Calculated properties

r2SCAN+rVV10 predicts that the etch step *PH + HI(g) → I (on 1 P) + *PH-H (HI splitting its H-I bond) on InP(100)-(2×2), ending in P dimers with one H each (1.39 nm² cell) has a phosphorus-hydrogen distance in the transition-state geometry, for the bond that forms of 1.46 angstrom, a r(I-H) at the TS, bond broken of 2.44 angstrom and a lower bound on the imaginary frequency of the first-order saddle point of 46 cm⁻¹.